DFT results

Rh3Ru (R-3m) (spin-orbit: if heavy) was studied in linear response in r²SCAN, where its r2SCAN electron-phonon coupling constant λ including any spin-orbit correction equals 0.47.
Pd4La3 (R-3) (spin-orbit: if heavy) was studied in linear response in r²SCAN, where its r2SCAN electron-phonon coupling constant λ including any spin-orbit correction equals 0.50.
Within linear response in r²SCAN, Al7Zr11 (P-31m) (spin-orbit: if heavy) is found to have a r2SCAN electron-phonon coupling constant λ including any spin-orbit correction of 0.63.
AlNbB4 (P6/mmm) (spin-orbit: if heavy) was studied in linear response in r²SCAN, where its r2SCAN electron-phonon coupling constant λ including any spin-orbit correction equals 0.20.
Within linear response in r²SCAN, ordered Sc1.5Al0.5N (P63/mmc) is found to have a r2SCAN electron-phonon coupling constant λ including any spin-orbit correction of 0.48.
Within linear response in r²SCAN, T1-pentamolybdenum trisilicide is found to have a r2SCAN electron-phonon coupling constant λ including any spin-orbit correction of 0.48.
Within linear response in r²SCAN, NbTi4N4 (I4/m) (spin-orbit: if heavy) is found to have a r2SCAN electron-phonon coupling constant λ including any spin-orbit correction of 0.51.
Ru3YB2 (P6/mmm) (spin-orbit: if heavy) was studied in linear response in r²SCAN, where its r2SCAN electron-phonon coupling constant λ including any spin-orbit correction equals 0.67.
Within linear response in r²SCAN, AgRb3 (P21/m) (spin-orbit: if heavy) is found to have a r2SCAN electron-phonon coupling constant λ including any spin-orbit correction of 0.13.
Within linear response in r²SCAN, C15 Mg2La (Fd-3m) (spin-orbit: if heavy) is found to have a r2SCAN electron-phonon coupling constant λ including any spin-orbit correction of 0.56.
Be2Ni (Fd-3m) (spin-orbit: if heavy) was studied in linear response in r²SCAN, where its r2SCAN electron-phonon coupling constant λ including any spin-orbit correction equals 0.41.
Ru2NbTi (Fm-3m) (spin-orbit: if heavy) was studied in linear response in r²SCAN, where its r2SCAN electron-phonon coupling constant λ including any spin-orbit correction equals 1.21.